According to PBEsol, the band of the bend of CH bonded to two C and Hf (mixed with the C-C stretch of CH bonded to two C and Hf; the 4th highest in wavenumber of 6 such; 4 modes per cell) at the reacting site after the step O-H* + HfCp2Me2 → O-Hf(C5H5)2Me* + CH4 on alpha-cristobalite SiO2 (101) surface carrying 4.9 × 10¹⁴ single silanols/cm² (1.6 nm² cell) (remark: not checked against measurements; the product may have lower forms) has an infrared intensity per cell for polarization perpendicular to the surface of 130 km/mol.